PBEsol run on RbZnBiF6 (space group P312) (remark: doubtful) finished: directionally averaged hole effective mass (harmonic mean) = 7.704 m_e
PBEsol+D3 run on cubic CdSrCs2Cl6 (space group Fm-3m, cubic) (remark: doubtful) finished: directionally averaged hole effective mass (harmonic mean) = 1.721 m_e